First-principles data

We ran DFT (r2SCAN) on AlPt₃Mg₂Ge₃ [I-4m2] and found that its width of the photon-energy interval showing hyperbolic behaviour is 0.00 eV, its CIELAB chroma is 45, its CIE 1976 lightness (L*) is 86, its a* (CIE 1976 L*a*b*) is -1, its yellowness (b*) is 45 and its lowest principal plasma energy is 5.53 eV.
When Mg₁₇Ba₂ [R-3m] is calculated with DFT (r2SCAN), the width of the photon-energy interval showing hyperbolic behaviour is 0.00 eV, the CIELAB chroma is 0.00, the CIE 1976 lightness (L*) is 91, the a* (CIE 1976 L*a*b*) is 0.00, the yellowness (b*) is 0.00 and the lowest principal plasma energy is 3.17 eV.
When MgPtGe [Pnma] is calculated with DFT (r2SCAN), the width of the photon-energy interval showing hyperbolic behaviour is 0.00 eV, the CIELAB chroma is 5, the CIE 1976 lightness (L*) is 77, the a* (CIE 1976 L*a*b*) is 5, the yellowness (b*) is 1 and the lowest principal plasma energy is 4.55 eV.
We ran DFT (r2SCAN) on Mo₅N₆ [P6₃/mcm] and found that its width of the photon-energy interval showing hyperbolic behaviour is 0.00 eV, its CIELAB chroma is 3, its CIE 1976 lightness (L*) is 74, its a* (CIE 1976 L*a*b*) is 3, its yellowness (b*) is 0.00 and its fraction of incident solar radiation absorbed by a flat surface is 52 %.
We ran r²SCAN+rVV10 on Zr2CBi2 [P-3m1] and found that its width of the photon-energy interval showing hyperbolic behaviour is 0.41 eV, its CIELAB chroma is 3, its CIE 1976 lightness (L*) is 80, its a* (CIE 1976 L*a*b*) is -1, its yellowness (b*) is 3 and its lowest principal plasma energy is 1.55 eV.
We ran DFT (r2SCAN) on LiPd2Si [Fm-3m] and found that its width of the photon-energy interval showing hyperbolic behaviour is 0.00 eV, its CIELAB chroma is 25, its CIE 1976 lightness (L*) is 80, its a* (CIE 1976 L*a*b*) is 5, its yellowness (b*) is 25 and its lowest principal plasma energy is 7.72 eV.
We ran r²SCAN+rVV10 on ZnZrTe [P4/nmm] and found that its width of the photon-energy interval showing hyperbolic behaviour is 0.00 eV, its CIELAB chroma is 6, its CIE 1976 lightness (L*) is 69, its a* (CIE 1976 L*a*b*) is 5, its yellowness (b*) is -2 and its lowest principal plasma energy is 3.03 eV.
When Pt2Zn2SnSb [P-4m2] is calculated with r²SCAN+rVV10, the width of the photon-energy interval showing hyperbolic behaviour is 0.00 eV, the CIELAB chroma is 24, the CIE 1976 lightness (L*) is 76, the a* (CIE 1976 L*a*b*) is 14, the yellowness (b*) is 19 and the lowest principal plasma energy is 6.24 eV.
We ran r²SCAN+rVV10 on SnGaBa [P3m1] and found that its width of the photon-energy interval showing hyperbolic behaviour is 0.00 eV, its CIELAB chroma is 11, its CIE 1976 lightness (L*) is 70, its a* (CIE 1976 L*a*b*) is 11, its yellowness (b*) is 0.00 and its lowest principal plasma energy is 3.03 eV.
We ran DFT (r2SCAN) on Pt₂Ac [Fd-3m] and found that its width of the photon-energy interval showing hyperbolic behaviour is 0.00 eV, its CIELAB chroma is 15, its CIE 1976 lightness (L*) is 78, its a* (CIE 1976 L*a*b*) is 14, its yellowness (b*) is 4 and its lowest principal plasma energy is 2.85 eV.
We ran DFT (r2SCAN) on ZnCaGe [P6₃/mmc] and found that its width of the photon-energy interval showing hyperbolic behaviour is 0.00 eV, its CIELAB chroma is 8, its CIE 1976 lightness (L*) is 81, its a* (CIE 1976 L*a*b*) is -3, its yellowness (b*) is 7 and its fraction of incident solar radiation absorbed by a flat surface is 48 %.
When CoZr₄P [P4/mcc] is calculated with r²SCAN+rVV10, the width of the photon-energy interval showing hyperbolic behaviour is 0.00 eV, the CIELAB chroma is 3, the CIE 1976 lightness (L*) is 79, the a* (CIE 1976 L*a*b*) is 0.00, the yellowness (b*) is 3 and the lowest principal plasma energy is 2.34 eV.
We ran r²SCAN+rVV10 on Ag₄NbS₂ [P321] and found that its width of the photon-energy interval showing hyperbolic behaviour is 0.28 eV, its CIELAB chroma is 3, its CIE 1976 lightness (L*) is 70, its a* (CIE 1976 L*a*b*) is 3, its yellowness (b*) is 2 and its lowest principal plasma energy is 1.78 eV.
We ran DFT (r2SCAN) on GaPdMg [Pnma] and found that its width of the photon-energy interval showing hyperbolic behaviour is 0.00 eV, its CIELAB chroma is 16, its CIE 1976 lightness (L*) is 85, its a* (CIE 1976 L*a*b*) is -3, its yellowness (b*) is 16 and its lowest principal plasma energy is 4.28 eV.
When NbHg₂S₂ [Cmc2₁] is calculated with r²SCAN+rVV10, the width of the photon-energy interval showing hyperbolic behaviour is 0.31 eV, the CIELAB chroma is 7, the CIE 1976 lightness (L*) is 68, the a* (CIE 1976 L*a*b*) is 7, the yellowness (b*) is -2 and the lowest principal plasma energy is 1.37 eV.
We ran DFT (r2SCAN) on Pd2TlIn [Fm-3m] and found that its width of the photon-energy interval showing hyperbolic behaviour is 0.00 eV, its CIELAB chroma is 3, its CIE 1976 lightness (L*) is 79, its a* (CIE 1976 L*a*b*) is 2, its yellowness (b*) is 2 and its lowest principal plasma energy is 6.94 eV.